{"formula": "Sn4Hf3GeN8", "sg": "Pm", "case": "+0.5% biaxial strain in the (100) plane", "xc": "DFT-LDA", "hole effective mass (harmonic mean over directions) [mₑ]": 0.638, "energy relative to the unstrained structure [meV/atom]": 0.226, "mean in-plane normal stress in the tension-positive convention [GPa]": 0.605}
{"formula": "rhombohedral lanthanum aluminate", "sg": "R3̄c", "xc": "DFT-LDA", "remark": "doubtful", "hole effective mass (harmonic mean over directions) [mₑ]": 1.609}
{"formula": "Ge2NI", "sg": "Pmn21", "xc": "DFT-LDA", "hole effective mass (harmonic mean over directions) [mₑ]": 0.263, "modulus of rigidity (Hill average) [GPa]": 13.71, "Hill-averaged Young's modulus [GPa]": 35.98, "νH": 0.312}
{"formula": "β-Mg2P2O7", "sg": "C2/m", "xc": "DFT (PBEsol)", "hole effective mass (harmonic mean over directions) [mₑ]": 2.198}
{"formula": "GeSi₅C₆", "sg": "P3m1", "case": "in the SnSi₅C₆ lattice", "xc": "GFN1-xTB (tight binding)", "hole effective mass (harmonic mean over directions) [mₑ]": 0.927}
{"formula": "ordered Cd₀.₅Zn₀.₅Te", "sg": "P4̄m2", "case": "-1% isotropic strain within the (001) plane", "xc": "DFT (PBE)", "hole effective mass (harmonic mean over directions) [mₑ]": 0.152, "energy relative to the unstrained structure [meV/atom]": 1.117, "mean in-plane normal stress in the tension-positive convention [GPa]": -0.494}
{"formula": "Cr₂GeO₄F₂", "sg": "Pnma", "case": "in the V₂GeO₄F₂ lattice", "xc": "r2SCAN meta-GGA", "remark": "doubtful", "hole effective mass (harmonic mean over directions) [mₑ]": 5.934}
{"formula": "Hf2SnO6", "sg": "P-3m1", "xc": "DFT (PBEsol)", "hole effective mass (harmonic mean over directions) [mₑ]": 1.001}
{"formula": "trigonal selenium", "sg": "P3₂21", "case": "-2.25% strain applied along the [112̄0] axis", "xc": "rev-vdW-DF2", "remark": "doubtful: it relaxed to a cell whose proportions differ from the given one's by over 8%", "hole effective mass (harmonic mean over directions) [mₑ]": 0.248, "energy relative to the unstrained structure [meV/atom]": 1.020, "stress along the uniaxial loading direction (positive for tension) [GPa]": -0.541, "measured": "unstrained Se (trigonal, P3121): hole mass = 1.4 m_e (density-of-states)"}
{"formula": "In₂ScGa₂AlN₆", "sg": "Cm", "case": "+0.5% strain applied along the [001] axis", "xc": "DFT-LDA", "hole effective mass (harmonic mean over directions) [mₑ]": 1.134}
{"formula": "ordered In₀.₆₂₅Al₀.₃₇₅N", "sg": "C2/m", "xc": "DFT (PBEsol)", "hole effective mass (harmonic mean over directions) [mₑ]": 0.681}
{"formula": "ordered BaZr₀.₅Ti₀.₅O₃", "sg": "P4/mmm", "case": "+3% isotropic strain within the (100) plane", "xc": "DFT-LDA", "remark": "doubtful", "hole effective mass (harmonic mean over directions) [mₑ]": 1.257}